crystal & space group & case & method & remark & formation energy [eV] \\
\hline
trigonal Zr$_2$Ni$_4$GaSb & P$\bar{3}$m1 & neutral missing Ga atom, 32-atom supercell, referenced to the pure elements & HSE & doubtful: it includes the strain energy of another functional's geometry & 3.54 \\